Calculated properties

Formula; Symmetry; Theory; Remark; Energy of mixing from Rh2PdZn3 and Rh2NiZn3 in the P4/mmm structure [meV/atom]
Rh4NiPdZn6; I4/mmm, no. 139; WC; doubtful: it includes the strain energy of another functional's geometry; 10.20